Computed values

SrAuSe2 (C2/m) by HSE06 (remark: doubtful: the cells may differ in a second way, such as a distortion that only some of them made, so their differences needn't come from the stated change; without LO-TO splitting) -> highest zone-center phonon 210 cm-1
BaYAlO4 (I4mm), on the lattice of BaLaAlO4 by LDA+U+SOC -> theoretical band gap 3.20 eV
Ca₂CN₂H₂ (P-3m1) by HSE06 -> elastic Debye temperature 465.2 K
LiC₂S₂ (C2/m) by MACE-MPA-0 (machine-learned potential) (remark: doubtful: it relaxed to a cell whose proportions differ from the given one's by over 8%; without LO-TO splitting) -> highest zone-center phonon 1347 cm-1
FeIr2Ga (Fm-3m), at 6 GPa by LAK -> volume 13.8 Å³/atom
SnPbMg₂Se₄ (P2/m), at the lattice parameters of Mg₂PbSnS₄ by M06-SX -> theoretical band gap 0.53 eV
Co₂Rh₃Ru (P3m1) by PET-OMat-S (machine-learned potential) -> elastic constant C44 109.4 GPa, Poisson's ratio (Hill average) 0.262, longitudinal speed of sound in a polycrystal 5.989 km/s, transverse speed of sound in a polycrystal 3.399 km/s, elastic Debye temperature 476.9 K
magnesium hexafluorogermanate (P-31c), at the lattice parameters of MgTiF₆ by SCAN -> theoretical band gap 6.58 eV
Zn₂SnCdO₄ (Pmm2) by HSE06 -> theoretical band gap 0.89 eV
SnTeS₄ (P2/m) by HSE06+D3 -> electron effective mass 0.45 m_e
AlLuH₆ (R-3m), at 4 GPa by HSE06 -> theoretical band gap 3.10 eV
C₃H₆N₈ (P-1) by HSE06+D3(BJ) (remark: doubtful) -> hole mass (harmonic mean over directions) 2.694 m_e
Bi₂NiSr₃O₉ (P-3m1) by SevenNet-0 (machine-learned potential) -> lowest optical phonon at the zone centre (negative if imaginary) -154.1 cm⁻¹
Fe₃CrTe₄ (P-43m), (001) biaxial strain, ε = -2% by PBEsol+DMFT -> largest lasting moment of a d shell in the paramagnet 2.033 μB, largest instantaneous moment of a d shell 2.590 μB
BiCdIn (Pnma) by TM (remark: doubtful: it includes the strain energy of another functional's geometry) -> formation energy 0.07 eV/atom
krypton (Fm-3m), at 4 GPa by rVV10 -> volume 31.8 Å³/atom